Simulation summary

Calculations on the band of the bend of OH bonded to Si (the lower in wavenumber of 2 such; 2 modes per cell) at the reacting site after the step O-H* + SiMe3(NEt2) → O-SiMe2(NEt2)* + CH4 on amorphous SiO2 with 4.1 OH per nm² (1.5 nm² cell) with r2SCAN+rVV10 (remark: one small patch, and a learned potential made the glass; the product may have lower forms) yield a share of the assigned vibration in the band of 50 %.

Calculations on the band of the umbrella of CH3 bonded to N (mixed with the antisymmetric deformation of CH3 bonded to Si; 2 modes per cell) at the reacting site after the step SiMe3* → SiMe2* + Me* (earlier: SiMe3(NMe2) dissociates at its bond to NMe2) on bare ruthenium (0001) substrate (1.0 nm² cell) with r2SCAN+rVV10 (remark: the product may have lower forms) yield a share of the assigned vibration in the band of 63 %.

Calculations on the band of the twist of NH2 bonded to Hf and Si (mixed with the rock of NH2 bonded to Hf and Si; one mode per cell) at the reacting site after the step N-Hf(NH2)(NEtMe)2* + NH3 → N-Hf(NH2)2(NEtMe)* + HNEtMe (earlier: Hf(NEtMe)4 binds at N-H and loses NEtMe as HNEtMe, then NH3 replaces the grafted group's NEtMe with NH2, releasing HNEtMe) on β-Si3N4(0001) surface terminated with 6.0 NH2 and 6.0 NH per nm² (1.5 nm² cell) with r2SCAN+rVV10 (remark: the product may have lower forms) yield a share of the assigned vibration in the band of 59 %.